According to r2SCAN meta-GGA, Au2SbTe [R-3m, No. 166] has an average QTAIM atomic volume of Au of 23.2 Å³, an average QTAIM atomic volume of Sb of 22.2 Å³ and an average QTAIM atomic volume of Te of 25.7 Å³.
At the r2SCAN meta-GGA level, Pt8Ti2Ge [Immm, No. 71] shows an unscreened free-electron (Drude) plasma energy of 2.13 eV, a lowest principal unscreened plasma frequency of 1.89 eV, a position of the lowest plasmon resonance of 23.36 eV, a solar absorptivity of the opaque material of 41 %, a VLT (10 nm film) of 12 % and a bandwidth of hyperbolic dispersion of 0.00 eV.
At the r2SCAN meta-GGA level, NiZrMg [Cmcm, No. 63] shows a bulk modulus of 77 GPa.
According to r2SCAN meta-GGA, BaP2TeS8 [R-3, No. 148] has a Ba 5p electron count per atom (filled states) of 6.0, a VBM-referenced center of mass of the occupied Ba 5p partial DOS of -12.30 eV, a P 3p electron count per atom (filled states) of 2.8, a Te 5s electron count per atom (filled states) of 2.0, a VBM-referenced center of mass of the occupied Te 5s partial DOS of -11.44 eV and a Te 5p electron count per atom (filled states) of 3.0.
At the r2SCAN + spin-orbit coupling level, Sc2Sr3Si3O12 [Ia-3d, No. 230] shows a valence-band spin-splitting energy of 0.00 meV, a VB spin-splitting coefficient α of 0.00 eV Å, a CB spin splitting of 0.00 meV and a spin-splitting coefficient αCB of 0.00 eV Å.
At the r2SCAN + spin-orbit coupling level, C16H10AuN6NaS6 [P21/c] shows a valence-band spin-splitting energy of 0.00 meV, a VB spin-splitting coefficient α of 0.00 eV Å, a CB spin splitting of 0.00 meV and a spin-splitting coefficient αCB of 0.00 eV Å.
At the r2SCAN+U level, MnLiF5 [Pmmn, No. 59] shows a mean Mn spin moment together with the spin it induces in its surroundings of 3 μ_B.
According to r2SCAN meta-GGA, Ga3Zn4PtCa2 [P-4m2, No. 115] has a bandwidth of hyperbolic dispersion of 0.00 eV and an average interband dielectric loss factor ε″ over the 800–2500 nm band of 41.
At the HSE06 hybrid DFT level, Li4PtCrO6 [C2] shows a calculated smallest direct band-gap energy Eg,dir of 1.95 eV and a calculated electronic band gap Eg with SOC included of 1.78 eV.
At the r2SCAN+rVV10 level, PuAuTlSe3 [Cmcm, No. 63] shows an electron effective mass me* along the a direction of 3.6 m_0, an effective mass of electrons along the crystallographic c axis of 14 m_0 and a b-axis electron effective mass of 40 m_0.
At the r2SCAN+U level, ScCrO3 [Pnma] shows a Cr quadrupolar coupling constant CQ (absolute value) of 7.03 MHz and a position of the highest-frequency peak in the chromium NQR spectrum of 3.79 MHz.
At the r2SCAN meta-GGA level, Ga2PdHf2 [P4/mbm, No. 127] shows a Ga 4p electron count per atom (filled states) of 2.4 and a centre of gravity of the occupied Ga 4p states with respect to the Fermi energy of -3.08 eV.
At the r2SCAN+rVV10 level, AlIn2NaCl6 [P-3m1, No. 164] shows an In 5s electron count per atom (filled states) of 1.9, a VBM-referenced center of mass of the occupied In 5s partial DOS of -1.63 eV, an In 5p electron count per atom (filled states) of 0.7, an Al 3p electron count per atom (filled states) of 1.6, a Cl 3p electron count per atom (filled states) of 5.5 and a VBM-referenced center of mass of the occupied Cl 3p partial DOS of -2.47 eV.
According to r2SCAN+U, TiMnCa2O6 [P21/c, No. 14] has a conduction-band effective mass of 0.63 m_0.
At the r2SCAN meta-GGA level, Sn2Ti6Si [P-62m, No. 189] shows a plasma frequency ωp of 2.35 eV, a Fermi-surface rms average of vF of 2.72 ×10⁵ m/s, a bulk resistivity × electron mean free path of 25.2 ×10⁻¹⁶ Ω m², a ħω_p,min of 1.40 eV, a maximum plasma frequency of 3.55 eV and a product of resistivity and electron mean free path along the most favourable axis of 10.9 ×10⁻¹⁶ Ω m².
At the r2SCAN meta-GGA level, Zn8Cu4Hf [I4/mmm, No. 139] shows a density of states at the Fermi level of 0.33 per eV per atom.